First-principles data

compound, symmetry, case, functional, result, experiment
InAgRb2Cl6 double perovskite, -, -, r2SCAN+rVV10, density 3.65 g/cm3; decomposition energy (negative if stable) 1 meV/atom; cohesive energy Ec 3.21 eV per atom, -
SnLi5, "Cmcm, orthorhombic", -, r²SCAN, density 2.37 g/cm3; decomposition energy (negative if stable) 19 meV/atom; cohesive energy Ec 2.18 eV per atom; DOS at EF 0.33 per eV per atom, -
Sr3CaSi8, R32, -, r²SCAN, density 3.19 g/cm3; decomposition energy (negative if stable) 15 meV/atom; cohesive energy Ec 4.14 eV per atom; DOS at EF 0.15 per eV per atom, -
elpasolite TmNaCs2F6, -, -, GGA-PBE, density 4.96 g/cm3; decomposition energy (negative if stable) -45 meV/atom, -
Mn3K2S4, "C222, orthorhombic", -, GGA-PBEsol, density 3.27 g/cm3, "Mn3K2S4 (orthorhombic): density = 2.85 g/cm³ (single crystal, pycnometry)"
InCa3TeI5, "R3m, rhombohedral", -, optB86b-vdW, density 4.28 g/cm3; decomposition energy (negative if stable) 28 meV/atom, -
MgH2, "I4_1/amd, tetragonal", -, r²SCAN, density 1.30 g/cm3; decomposition energy (negative if stable) 33 meV/atom; cohesive energy Ec 2.36 eV per atom, "MgH2 (P42/mnm): density = 1.44 g/cm³, cohesive energy = 658.3 kJ/mol (298 K)"
NbCsCl3, "P6_3/mmc, hexagonal", -, r2SCAN+rVV10, density 4.06 g/cm3; decomposition energy (negative if stable) 74 meV/atom; cohesive energy Ec 4.11 eV per atom, -
La4Rb2O7, "R3m, rhombohedral", -, r²SCAN, density 5.67 g/cm3; decomposition energy (negative if stable) 44 meV/atom; cohesive energy Ec 5.97 eV per atom, -
TcK2Br6, "Fm-3m, cubic", -, r2SCAN+rVV10, density 4.00 g/cm3; decomposition energy (negative if stable) 6 meV/atom; cohesive energy Ec 3.20 eV per atom, -
kanoite (MnMgSi2O6), -, -, r2SCAN+U, density 3.56 g/cm3; decomposition energy (negative if stable) -9 meV/atom, "density = 3.6 g/cm³ (kanoite, calculated from X-ray cell, natural Mn1.02Mg0.88Fe0.10)"
Gd4CN2Se, P21/m, -, r²SCAN, density 8.63 g/cm3; cohesive energy Ec 5.97 eV per atom; DOS at EF 0.067 per eV per atom, -
BaSbO3, R-3, -, r²SCAN, density 6.68 g/cm3; decomposition energy (negative if stable) 69 meV/atom; cohesive energy Ec 4.82 eV per atom, -
AuKI3, "C2/m, monoclinic", -, r2SCAN+rVV10, density 5.31 g/cm3; decomposition energy (negative if stable) 10 meV/atom; cohesive energy Ec 2.54 eV per atom, -
Cs2RbCaCl5, Pmc21, -, r2SCAN+rVV10, density 2.90 g/cm3; decomposition energy (negative if stable) 34 meV/atom; cohesive energy Ec 3.73 eV per atom, -
TiMnSi, P-62m, no spin, r²SCAN, density 5.65 g/cm3; cohesive energy Ec 4.79 eV per atom; DOS at EF 0.355 per eV per atom, -
Fe2CuNaS4, "Pmn2_1, orthorhombic", -, r²SCAN, density 3.35 g/cm3; decomposition energy (negative if stable) 25 meV/atom; cohesive energy Ec 3.96 eV per atom, -
NpLi2As2, "I4/mmm, tetragonal", -, GGA-PBE, density 7.27 g/cm3; decomposition energy (negative if stable) 90 meV/atom; cohesive energy Ec 3.46 eV per atom; DOS at EF 1.10 per eV per atom, -
Ni2NaO4, "R-3m, rhombohedral", -, r²SCAN, density 4.44 g/cm3; cohesive energy Ec 4.35 eV per atom, -
U2Na15P3, "R-3m, rhombohedral", -, r²SCAN, density 2.13 g/cm3; decomposition energy (negative if stable) 64 meV/atom; cohesive energy Ec 2.16 eV per atom; DOS at EF 0.54 per eV per atom, -
SnKP, "R-3m, rhombohedral", -, r2SCAN+rVV10, density 3.61 g/cm3; cohesive energy Ec 3.10 eV per atom, -
CoICl, "Cc, monoclinic", -, r2SCAN+U, density 3.60 g/cm3; decomposition energy (negative if stable) 24 meV/atom, -
Ti3NbSn2B4, P-6m2, -, GGA-PBE, density 6.53 g/cm3; decomposition energy (negative if stable) 28 meV/atom; cohesive energy Ec 6.14 eV per atom; DOS at EF 0.45 per eV per atom, -
Li8Sb2O10, "P-1, triclinic", -, r²SCAN, density 4.02 g/cm3; decomposition energy (negative if stable) 64 meV/atom; cohesive energy Ec 4.17 eV per atom, -